First-principles data

DFT-HSE06 gives AlMo₄GeC₂ in P6̄m2 (on the lattice of Nb4AlGeC2) a calculated bandgap of 0.00 eV.
HSE12 predicts that Re₇V in P4/mmm (on the lattice of VW7) has a calculated bandgap of 0.00 eV.
BEEF-vdW predicts that Cd₂Co₂AuRhTa₂ in P4̄m2 (+2% biaxial strain in the (110) plane) has a calculated bandgap of 0.00 eV.
rVV10 predicts that C18H18Br2N2O2 in P-1 has a calculated bandgap of 3.29 eV.
DFT-HSE06 predicts that Rb2AuTlF6 in Fm-3m (on the lattice of Rb2AgTlF6) (remark: doubtful) has a calculated bandgap of 0.30 eV.
HSE06+D3(BJ) predicts that Pt₄ZrSe₈Te₂ in P3m1 (on the lattice of VPt4Se8Te2) has a calculated bandgap of 0.00 eV.
PBE0-1/3 gives ZrAl₂BaO₆ in R32 a calculated bandgap of 6.13 eV.
GFN1-xTB (tight binding) predicts that W₃TaSe₈ in P6̄m2 (+2% uniaxial strain along [11-20], other dimensions held) has a calculated bandgap of 0.00 eV.